[r2SCAN meta-GGA] Ta3N5 in Cmcm: Frohlich coupling (hole) = 0.80, Frohlich coupling (electron) = 0.83
[r2SCAN meta-GGA] ordered Ga0.875Al0.125As in F-43m, No. 216: Frohlich coupling (hole) = 0.16, Frohlich coupling (electron) = 0.064
[r2SCAN meta-GGA] bulk Janus 3R-MoSeS: Frohlich coupling (hole) = 0.027, Frohlich coupling (electron) = 0.024
[r2SCAN meta-GGA] MgZn2Te3 in Cc, No. 9: Frohlich coupling (hole) = 0.68, Frohlich coupling (electron) = 0.34